Calculated properties

PET-OMat-S (machine-learned potential) predicts that Pb2GeMgTe4 [Cmmm] has a min. optical phonon freq. at Γ (imag. as negative) of -72.54 cm^-1. SevenNet-l3i5 (machine-learned potential) gives L12 Ni3Sn (-0.5% biaxial strain in the (001) plane) a strain energy per atom of 0.386 meV per atom and a ⟨σ∥⟩ (tension positive) of -0.960 GPa. PBEsol predicts that Pt6CdAl [P4/mmm] (on the lattice of Pt6InAl) has a bulk modulus K of 231 GPa. AM05 predicts that TiMoIr2Co4 [Amm2] has a density of electronic states g(E) within roughly 0.2 eV on either side of the Fermi level of 0.835 states/eV per atom. HSE06 predicts that Ni2AgCu5 [Pmm2] (-3% uniaxial strain along [100]) has a cell volume per atom of 12.2 Å^3/atom. HSE06 gives BaTl2Se2O8 [R-3m] a calculated direct band gap of 5.684 eV. HSE06 gives CaCdMo2O8 [I-4] (remark: doubtful) a harmonic mean of the directional hole effective masses of 2.167 m_e. vdW-DF-cx predicts that PbP [P-3m1] has a calculated Eg of 0.00 eV. PBEsol predicts that NaAuSe [Cmme] has a ρ of 6.418 g/cm³, a mean nearest-neighbor separation of 2.607 Å, a cell parameter a of 7.291 Å, a length of lattice vector b of 8.856 Å and a c-axis length of 4.791 Å. PBEsol predicts that Fe13Ge3 [Pm-3m] (+0.75% uniaxial strain along [110]) has a density of electronic states g(E) within roughly 0.4 eV on either side of the Fermi level of 0.972 states/eV per atom, a spin polarization around the Fermi energy of -2.32 %, a maximum spin magnetic moment on a single atom of 2.484 μB, a strain energy per atom of 0.398 meV per atom and a σ (uniaxial, tension positive) of 1.562 GPa. PBEsol predicts that RuAl5 [P4/mmm] has a min. optical phonon freq. at Γ (imag. as negative) of 100.2 cm^-1. MACE-MPA-0 (machine-learned potential) gives CoIr2Ge4 [C2/m] (remark: without LO-TO splitting) a highest-frequency Γ mode without LO–TO splitting of 245 cm^-1.